First-principles data

Formula & Symmetry & Method & ρ(300 K) for 8 nm × 8 nm wire [μΩ cm] \\
\hline
Cl1 Ni2 Po2 & R-3m, #166 & DFT-PBEsol & 30.8 \\
B2 Ba1 Rh1 Ru1 & I-4m2, #119 & DFT-PBEsol & 47.5 \\
C1 O1 Sc2 & P4/mmm, #123 & DFT-PBEsol & 35.3 \\
As3 Be4 Pb1 & P4/mmm, #123 & DFT-PBEsol & 77.2 \\
As1 Pd1 Sr1 & P63/mmc, #194 & DFT-PBEsol & 33.5 \\
ThTe & P-6m2 & DFT-PBEsol & 52.2 \\
CaCeSi4 & P6/mmm & DFT-PBEsol & 35.8 \\
C3 Tl1 Zr4 & R-3m, #166 & DFT-PBEsol & 36.1 \\
Cu1 Pt1 & P-6m2, #187 & DFT-PBEsol & 8.2 \\
As1 Ir1 K1 & P4/nmm, #129 & DFT-PBEsol & 58.6 \\
As2 La1 Mg2 & P-3m1, #164 & DFT-PBEsol & 42.4 \\
Au1 Ge1 Lu1 & P63mc, #186 & DFT-PBEsol & 139.2 \\
As2 K1 Sn1 Zn4 & P-6m2, #187 & DFT-PBEsol & 52.9 \\
Bi1 Ca1 & P63/mmc, #194 & DFT-PBEsol & 10.0 \\
Al1 La2 Si1 & Amm2, #38 & DFT-PBEsol & 60.3 \\
Lu2 Pt1 Zn1 & Fm-3m, #225 & DFT-PBEsol & 38.3 \\